DFT results

hydroxylated m-ZrO2(-111) slab with 4.5 bridge-bonded OH per nm² of surface, surface Zr atom (bonded to 6 O, and to N of the adsorbate; 1.3 Å below the adsorbate-free surface's top heavy atom) beside intact adsorbed SiMe2(NMe2)2, coverage 0.75 per nm²; HSE06 ΔSCF on r²SCAN+rVV10 geometries (remark: its lab check passed, but had no case like this; a bond of the surface opens; less sure for a transition metal in a compound); EB(Zr 3d5/2) − EB(substrate Zr 3d5/2) 0.23 eV